We ran PBEsol on Sn2GeSi (P-4m2) (-0.5% uniaxial strain along [110]) and found that its volume is 28 Å³/atom.
When Sn2PbP2 (P-4m2) is calculated with SCAN (remark: doubtful), the density of states within about 0.2 eV of the Fermi level is 0.459 states/eV per atom.
We ran MACE-MPA-0 (machine-learned potential) on Mn2ZnS3 (Immm) (+1.5% [001] uniaxial strain) (remark: not the ground state) and found that its energy relative to the unstrained cell is 1.015 meV/atom and its uniaxial stress, positive in tension is 1.231 GPa.
When Sc3InAl4N8 (R-3m) is calculated with PET-MAD-S 1.6+D3(BJ) (machine-learned potential), the lowest optical phonon at the zone centre (negative if imaginary) is 172.2 cm⁻¹.
When Nb2Ti3W3N8 (P3m1) (under biaxial strain of +1% in the (0001) plane) is calculated with PBEsol, the volume is 10 Å³/atom.
When Cu2GaAlO4 (P-3m1) is calculated with PBEsol, the shear modulus (Hill average) is 70.59 GPa, the Young's modulus (Hill average) is 186.6 GPa, the elastic constant C11 is 267.9 GPa, the elastic constant C12 is 82.53 GPa and the elastic constant C13 is 102.6 GPa.
When Nd2O3 (P-3m1) (+0.5% biaxial strain in the (0001) plane) is calculated with PBEsol, the net moment is 1.2 μB/atom.
We ran PBE on a nanosheet of InSbSTe2 (remark: doubtful) and found that its ionization energy is 5.8 eV.
When ZrMo5N6 (C2/m) (under biaxial strain of +0.8% in the (001) plane) is calculated with r2SCAN, the calculated band gap is 0.0 eV.
We ran optB88-vdW on a nanosheet of Cd2SSe (remark: doubtful) and found that its electron affinity is 4.9 eV.
We ran r²SCAN+rVV10 on Ca3ZrSn2O9 (Cmmm) (constrained to the Pb3ZrSn2O9 lattice) (remark: doubtful) and found that its hole mass (harmonic mean over directions) is 1.232 m_e.
We ran PBEsol on Ga5AlN6 (P3m1) (under biaxial strain of -1.5% in the (0001) plane) and found that its lattice constant a is 3.123 Å, its lattice constant c is 15.58 Å, its density is 5.798 g/cm³, its mean distance to the nearest neighbour is 1.916 Å, its shortest distance from Al to its first shell of neighbours is 1.891 Å and its longest distance from Al to its first shell of neighbours is 1.899 Å.
When potassium niobate (P4mm) (biaxially strained by +2.25% in the (001) plane, cell otherwise fixed) is calculated with LDA, the mean distance to the nearest neighbour is 2.123 Å, the shortest distance from Nb to its first shell of neighbours is 1.889 Å and the longest distance from Nb to its first shell of neighbours is 2.103 Å.
When Ti2TaNbN4 (R3m) is calculated with PBEsol, the volume is 10 Å³/atom.
When CuPt-type InGaAs2 (under biaxial strain of +3% in the (0001) plane) is calculated with PBE+D3(BJ), the energy relative to the unstrained cell is 17.08 meV/atom and the mean in-plane stress, positive in tension is 3.388 GPa.
When SnGe (F-43m) is calculated with LDA (remark: without LO-TO splitting), the top optical phonon is 234 cm-1.